{"compound": "an extra Sb atom in amorphous SiBCN with 8% H", "system": "charge +2, Fermi level at mid-gap, mean over cells' lowest sites", "method": "r2SCAN", "remark": "not checked against measurements; the glass is a bond-switching model; the guest binds to a flaw of the glass in some cells; charge or spin leaves the guest in some cells; the glass settled further in some cells", "solution energy (against bulk Sb) [eV]": 2.69, "solution energy (against a free Sb atom) [eV]": 0.15}
{"compound": "Hf at the Σ17 (530)[001] symmetric tilt boundary in bcc Mo", "system": "one solute atom per 0.87 nm²", "method": "r2SCAN", "remark": "not checked against measurements", "free-surface segregation energy from a substitutional site in bulk Mo (negative if bound) (solute left where the cleavage finds it) [eV]": -0.52}
{"compound": "O vacancy near the a-Al2O3/ZnO(11-20) interface", "system": "2.1 Å into the amorphous Al2O3 from interface 1, at a site bonded to 3 Al", "method": "HISS", "remark": "one site in one model; not converged with the cell's size; a charge may be bound only by the small cell; a lower structure may be missing; the same calculation in HSE06 missed its lab check", "effective correlation energy U (charge +1) [eV]": -1.12}
{"compound": "hydrogen-free silicon oxycarbide glass with 9 atomic percent carbon (simulated as Si42C10O64)", "system": "reaction Si-C + HBr → Si-Br + H-C of one molecule with one Si-C bond, at one 1.97 Å bond picked for a low transition state, with the attacked Si bonded to 2 O and 2 C, and the leaving C to 4 Si at angles of 84°, 104° and 129° to the bond", "method": "r2SCAN on r2SCAN+rVV10 geometries", "remark": "the same calculation in r2SCAN+rVV10 missed its lab check on reaction energies; the glass is a bond-switching model", "reaction energy (from the free gas and the empty glass, negative if favourable) [eV]": 0.77}
{"compound": "CH3CCCCH2 adsorbed on Al/Rh-terminated RhAl(110) precovered with 15.8 Al per nm²", "system": "1.01 nm² cell", "method": "optB88-vdW//rev-vdW-DF2", "remark": "the same calculation in rev-vdW-DF2 missed its lab check on clean surfaces; the surface itself rearranges", "formation energy (against CH4(g) and H2(g)) [eV]": 5.63, "change in adsorption energy from the clean surface (positive if weaker) [eV]": -0.22}
{"compound": "the reaction NiCp(NO)* → Ni(Cp)* + NO* on Si-terminated NiSi2(111) precovered with 15.6 Ni per nm²", "system": "1.15 nm² cell", "method": "r2SCAN+rVV10//rev-vdW-DF2", "remark": "the same calculation in rev-vdW-DF2 missed its lab check on clean surfaces' barriers; it binds differently on the clean surface", "energy of the transition state less that on the clean surface, both relative to the gas [eV]": -0.73}
{"compound": "the reaction Ni(Me-amd)2* → Ni(Me-amd)* + Me-amd* on Al/Ni-terminated NiAl(110) precovered with 11.0 H per nm²", "system": "1.64 nm² cell, Me-amd: N,N'-dimethylacetamidinate", "method": "rev-vdW-DF2", "remark": "the barrier may be far too high, as the path may not begin at the reactant's lowest pose", "Ni-N distance in the transition state (breaking bond) [Å]": 2.15, "magnitude of the transition state's imaginary frequency (rigid slab) [cm-1]": 43, "net Bader charge on the adsorbate in the transition state [e]": -1.39, "zero-point correction to the forward barrier [eV]": -0.05}
{"compound": "gaseous SnCl3(acac)", "system": "name: (acetylacetonato)trichlorotin", "method": "G0W0@ωB97X-D3(BJ)//ωB97X-D3(BJ)", "remark": "not checked against measurements", "binding energy of occupied level 2 (counted from the highest, with levels of like energy grouped) [eV]": 11.0, "binding energy of occupied level 3 (counted from the highest, with levels of like energy grouped) [eV]": 11.1, "binding energy of occupied level 4 (counted from the highest, with levels of like energy grouped) [eV]": 11.2, "binding energy of occupied level 5 (counted from the highest, with levels of like energy grouped) [eV]": 11.6, "binding energy of occupied level 6 (counted from the highest, with levels of like energy grouped) [eV]": 11.8, "binding energy of occupied level 7 (counted from the highest, with levels of like energy grouped) [eV]": 11.9}
{"compound": "h-BN", "system": "complex formed by a beryllium substitutional on boron and a nitrogen-site vacancy, at the measured lattice, charge +1, spin 1/2, about Cs symmetry, nucleus: B with 2 N at 1.38 Å, with the most spin, mean of 2 alike", "method": "r2SCAN on HSE06 geometries", "remark": "this charge is never the stable one", "quadrupole coupling eQVzz/h of ¹¹B [MHz]": -4.59, "net spin on the atom (in its Voronoi cell) [electrons]": 0.358}
{"compound": "Co at the Σ9 (114)[1-10] symmetric tilt grain boundary in fcc Rh", "system": "substituting for Rh, 0.82 solute atoms per nm²", "method": "r2SCAN + Landauer transport", "remark": "this method missed its lab check on pure metals' clean boundaries; what a magnetic solute adds depends strongly on the functional; may not be converged", "specific resistance of one spin channel alone (spin up) [fΩ m²]": 0.869, "specific resistance of one spin channel alone (spin down) [fΩ m²]": 0.852}
{"compound": "Ta2N", "space_group": "P-3m1", "system": "freestanding (01-11) thin film (t = 1.87 nm), 24 atomic layers, both faces Ta-terminated and cut 0.18 Å above the next N layer, 300 K, current along [2-1-10]", "method": "RPBE on rescaled r2SCAN geometries", "remark": "not checked against measurements", "ballistic conductance per width (Fermi level shifted by -0.2 eV) [G₀/nm]": 10.8, "ballistic conductance per width (Fermi level shifted by -0.1 eV) [G₀/nm]": 12.6, "ballistic conductance per width (Fermi level shifted by +0.1 eV) [G₀/nm]": 15.0, "ballistic conductance per width (Fermi level shifted by +0.2 eV) [G₀/nm]": 15.2}
{"compound": "hydrogen-terminated diamond(100) (2×1), a single H on every dimer atom", "system": "etch step Cl2(g) → 2 Cl (near the surface, with no covalent bond to it), with none of the surface's bonds parted (the first reaction of Cl2 near the C-C dimer bond of (*C)2(*CH)CH), 1.01 nm² cell", "method": "rev-vdW-DF2//r2SCAN+rVV10", "remark": "not checked against measurements", "adsorption energy before reaction (negative if bound) [eV]": -0.17}
{"compound": "ScAl", "space_group": "Pm-3m", "system": "manganese substitutional on scandium", "method": "r2SCAN", "remark": "not checked against measurements", "solution energy (against bulk Mn and bulk Sc) [eV]": 0.70}
{"compound": "the aqueous equilibrium [TiO(H2O)5]²⁺ + C2H6O2 ⇌ [TiO(C2H6O2)(H2O)3]²⁺ + 2 H2O", "system": "ligand, in any protonation state: ethylene glycol", "method": "ωB97M-V/SMD//B3LYP-D4 with 12 explicit outer waters", "remark": "not checked against measurements, and ωB97M-V/SMD's mean absolute error on binding constants is 2.5 log units", "log10 of the equilibrium constant at 25 °C": 1.9, "standard Gibbs energy of reaction at 25 °C [kJ/mol]": -10.9}
{"compound": "5-atom titanium nucleus on the clean monoclinic HfO2(-111) surface", "system": "lowest form found, unreacted with the surface", "method": "PBEsol", "remark": "the same calculation in r2SCAN+rVV10 missed its lab check; rests on an intact structure that is metastable against reacting with the surface", "binding energy per atom against isolated adatoms (positive if bound) [eV]": 1.32, "energy to detach one atom as an isolated adatom [eV]": 1.50, "energy to split into adsorbed clusters of 3 and 2 atoms [eV]": 1.88}
{"compound": "elementary step HCOOH* → CHOH* + O* on O-covered Ru(0001) with 9.8 preadsorbed O atoms per nm²", "system": "1.02 nm² cell", "method": "rev-vdW-DF2", "remark": "this method missed its lab check on clean surfaces' barriers; the barrier may be too high, as the path starts above the reactants' lowest state", "activation barrier from the adsorbed reactant [eV]": 1.37, "reverse activation barrier from the separately adsorbed products [eV]": 0.79, "energy of the transition state relative to the gas-phase reactant [eV]": 0.45, "energy of the transition state less that on the clean surface, both relative to the gas [eV]": 0.71}